Simulation summary

[r²SCAN] calcium palladium indium nitride Ca2PdInN in P4/mmm: D_calc = 5.277 g/cm^3, average distance from each atom to its closest neighbor = 2.453 Å, cell length a = 4.873 Å, c-axis lattice parameter = 4.180 Å, average Pd-site bond length (2 nearest neighbors) = 2.090 Å
[HSE] ordered In0.5Al0.25Ga0.25P0.75As0.25 in Cm: D_calc = 4.354 g/cm^3, average distance from each atom to its closest neighbor = 2.441 Å, cell length a = 8.106 Å, b = 8.080 Å, c-axis lattice parameter = 5.756 Å, interaxial angle β in the conventional cell = 90.01 deg
[r²SCAN] Cs4TlI3Cl2 in P1: D_calc = 3.911 g/cm^3, average distance from each atom to its closest neighbor = 3.391 Å, cell length a = 7.594 Å, b = 8.891 Å, c-axis lattice parameter = 8.929 Å, average Cl nearest-neighbor distance = 3.132 Å
[r²SCAN] TaZrCGe in P-6m2: D_calc = 9.731 g/cm^3, average distance from each atom to its closest neighbor = 2.380 Å, cell length a = 3.277 Å, c-axis lattice parameter = 13.09 Å, average Ta-site bond length (3 nearest neighbors) = 2.216 Å